Computed values

Calculations on a Zn_Li center (site 2 of 2) in Li₂CaHfF₈ (I-4, tetragonal) (on 1 of 4 sublattice sites) with LDA (remark: doubtful) yield a net spin magnetization integrated over the cell of 0.000 Bohr magnetons and a maximum spin magnetic moment on a single atom of 0.000 Bohr magnetons.
With PBEsol, we obtain for a Brᵢ (q = 0) center in Cs₂SrMnBr₆ (P-3m1, trigonal) (periodic cell with 30 atoms) a net spin magnetization integrated over the cell of 14 Bohr magnetons and a maximum spin magnetic moment on a single atom of 4.363 Bohr magnetons.
Calculations on a Pt_V center in scheelite-type yttrium orthovanadate (I4₁/a, tetragonal) (on 1 of 4 sublattice sites) with PBEsol yield a net spin magnetization integrated over the cell of 1 Bohr magnetons and a maximum spin magnetic moment on a single atom of 0.363 Bohr magnetons.
With r2SCAN, we obtain for a Na_Ca center in CaRuO₄ (I4₁/amd, tetragonal) (on 1 of 6 sublattice sites) (remark: doubtful) a net spin magnetization integrated over the cell of 0.005 Bohr magnetons and a maximum spin magnetic moment on a single atom of 0.875 Bohr magnetons.